Simulation summary

compound	symmetry	method	result
La2AuSi	Amm2	DFT-r2SCAN	elastic constant (C44) 19.8 GPa; elastic constant (C55) 28.1 GPa; elastic constant (C66) 46.7 GPa
BaSbAsO₆	P312, no. 149	DFT-r2SCAN	elastic constant (C11) 235 GPa; elastic constant (C12) 104 GPa; elastic constant (C13) 53.6 GPa; elastic constant (C33) 132 GPa; elastic constant (C44) 37.8 GPa; elastic constant (C15) 18.3 GPa
Fe₃Na₇O₈	P1̄, no. 2	r2SCAN+U	elastic constant (C44) 24.4 GPa; elastic constant (C55) 27.6 GPa; elastic constant (C66) 32.2 GPa; elastic constant (C14) 2.8 GPa; elastic constant (C15) 2.1 GPa; elastic constant (C16) 6.5 GPa
Ti4In5Al2	P2/m	DFT-r2SCAN	elastic constant (C46) 5.4 GPa
Pt₉LaSr₂	R3̄m, no. 166	DFT-r2SCAN	elastic constant (C11) 247 GPa; elastic constant (C12) 121 GPa; elastic constant (C13) 105 GPa; elastic constant (C33) 264 GPa; elastic constant (C44) 57.1 GPa; elastic constant (C14) 9.3 GPa
BaMo₂O₁₆P₄	P2₁/c, no. 14	r2SCAN+U	elastic constant (C44) 33.0 GPa; elastic constant (C55) 36.8 GPa; elastic constant (C66) 51.7 GPa; elastic constant (C15) -6.0 GPa; elastic constant (C25) 5.3 GPa; elastic constant (C35) -23.5 GPa
YSc5N6	C2/m	DFT-r2SCAN	elastic constant (C11) 417 GPa; elastic constant (C12) 100 GPa; elastic constant (C13) 91.4 GPa; elastic constant (C22) 415 GPa; elastic constant (C23) 91.8 GPa; elastic constant (C33) 426 GPa
Zn₂AuCuMg₂Sc₂	P4̄m2, no. 115	DFT-r2SCAN	elastic constant (C11) 157 GPa; elastic constant (C12) 25.6 GPa; elastic constant (C13) 71.1 GPa; elastic constant (C33) 114 GPa; elastic constant (C44) 66.5 GPa; elastic constant (C66) 23.3 GPa
Mn₆SrO₁₁	Cmc2₁, no. 36	r2SCAN+U	elastic constant (C11) 332 GPa; elastic constant (C12) 141 GPa; elastic constant (C13) 95.3 GPa; elastic constant (C22) 269 GPa; elastic constant (C23) 122 GPa; elastic constant (C33) 240 GPa
Ba2CuIn3	Cm	DFT-r2SCAN	elastic constant (C44) 25.2 GPa; elastic constant (C55) 11.6 GPa; elastic constant (C66) 15.6 GPa; elastic constant (C15) -7.8 GPa; elastic constant (C25) 5.5 GPa; elastic constant (C35) -9.7 GPa
Pt₄La₃Si₂	C2/m, no. 12	DFT-r2SCAN	elastic constant (C46) -7.0 GPa
GeSb₄Te₆S	P3̄m1, no. 164	r2SCAN+rVV10	elastic constant (C11) 85.8 GPa; elastic constant (C12) 20.6 GPa; elastic constant (C13) 19.5 GPa; elastic constant (C33) 38.1 GPa; elastic constant (C44) 20.5 GPa; elastic constant (C14) 10.1 GPa
BiTi₄Sb	I4mm, no. 107	DFT-r2SCAN	elastic constant (C11) 122 GPa; elastic constant (C12) 68.7 GPa; elastic constant (C13) 66.3 GPa; elastic constant (C33) 192 GPa; elastic constant (C44) 28.5 GPa; elastic constant (C66) 93.6 GPa
Sn₄InSr₂	P2₁/m, no. 11	DFT-r2SCAN	elastic constant (C44) 6.0 GPa; elastic constant (C55) 20.3 GPa; elastic constant (C66) 9.4 GPa; elastic constant (C15) -1.5 GPa; elastic constant (C25) 4.9 GPa; elastic constant (C35) -1.9 GPa
Mg₃BaGeN₄	Cm, no. 8	DFT-r2SCAN	elastic constant (C11) 195 GPa; elastic constant (C12) 75.6 GPa; elastic constant (C13) 66.9 GPa; elastic constant (C22) 222 GPa; elastic constant (C23) 65.6 GPa; elastic constant (C33) 189 GPa
Fe₂TaSc	Fm3̄m, no. 225	DFT-r2SCAN	elastic constant (C11) 260 GPa; elastic constant (C12) 43.9 GPa; elastic constant (C44) 68.5 GPa